formula, system, method, remark, result
amorphous InGaZnO₄, "In atom (bonded to 5 O at 2.07 to 2.25 Å), defect-free, melt-quenched sample 8", r²SCAN with semicore states, "such values missed their lab check, which had only other elements; a learned potential made the glass", QCC C_Q for In-115 -230 MHz
amorphous In₂O₃, "In atom (bonded to 5 O at 2.04 to 2.39 Å), defect-free, melt-quenched sample 4", r2SCAN, "such values missed their lab check, which had only other elements; a learned potential made the glass", QCC C_Q for In-115 -304 MHz; electric field gradient asymmetry parameter 0.22